Q: What does PBEsol, at 300 K with vibrations give for hexagonal NbNi4Ga4 (space group P6_3/mmc)?
A: The volume at 300 K with vibrations by PBEsol is 13.60 Å³ per atom.

Experimentally, Hg2WO4 (phase not stated) has a formation enthalpy of -958 kJ/mol (298 K).
Q: What does r²SCAN+D4 give for Hg2WO4 (space group I222)?
A: The formation energy is -1.41 eV/atom.

Task: estimate the r²SCAN+rVV10 result for elpasolite-type Cs2AgInF6.
Answer: net magnetic moment 0.00 μB/atom

Q: What does r2SCAN give for K2SrCu (space group P-3m1)?
A: The density is 1.89 g/cm³, the energy above competing phases is 24 meV/atom, the cohesive energy is 1.86 eV/atom and the states at Fermi level is 0.63 per eV per atom.

Task: estimate the r2SCAN result for PtCuBe (space group Cmcm).
Answer: net magnetic moment 0.00 μB/atom

Task: estimate the r²SCAN+rVV10 result for K2NaPtGe4 (space group Pmmn).
Answer: highest plasma frequency 3.76 eV and ratio of the highest to the middle plasma frequency 1.0

Q: What does r2SCAN give for rhombohedral Be3ZnPo4 (space group R3m)?
A: The net magnetic moment is 0.00 μB/atom.

Q: What does PBEsol give for trigonal ThCl2 (space group P-3m1)?
A: The phonon-limited resistivity at 300 K along the best direction is 17.82 μΩ cm, the ratio of the highest to the lowest resistivity by direction is 229.07, the phonon-limited resistivity at 77 K by Ziman's formula is 4.98 μΩ cm, the rise of the phonon-limited resistivity with temperature at 300 K is 0.35 % per K, the Drude lifetime of the electrons at 300 K is 18.0 fs and the plasma energy in PBEsol is 3.19 eV.

Q: What does r2SCAN give for tetragonal Na3LaOBr4 (space group P4/nmm)?
A: The volume is 25.1 Å³/atom.

Task: estimate the PBEsol result for A15 Mo3Al (space group Pm-3n).
Answer: logarithmic mean energy of the phonons that couple 24.8 meV and product of λ and the phonons' mean square energy 206 meV²

Q: What does r2SCAN give for orthorhombic ReNiRu2 (space group Cmcm)?
A: The volume is 13.0 Å³/atom.

Task: estimate the r2SCAN result for hexagonal YCu2In (space group P6_3/mmc).
Answer: phonon-limited resistivity at 300 K along the best direction 23.12 μΩ cm, ratio of the highest to the lowest resistivity by direction 1.35, phonon-limited resistivity at 77 K by Ziman's formula in r2SCAN 4.83 μΩ cm, rise of the phonon-limited resistivity with temperature at 300 K in r2SCAN 0.349 % per K, Drude lifetime of the electrons at 300 K in r2SCAN 8.8 fs and plasma energy in r2SCAN 4.68 eV